Computed values

At the r²SCAN on HSE06 geometries level, a N atom occupying an O lattice site in monoclinic zirconia (P21/c) (charge 0, spin 1/2, on the O site with 3 Zr at a mean 2.09 Å, about C1 symmetry, nucleus: Zr with 6 O at 2.04 to 2.27 Å and 1 N at 2.20 Å, 2.2 Å from the atom with the most spin) (remark: this charge is never the stable one; the isotropic part is numerically unsure by about 3 MHz; the isotropic part lacks core polarization; in a test radical the isotropic part was over 25% off the all-electron value) shows a ⁹¹Zr isotropic hyperfine coupling constant of 10.9 MHz.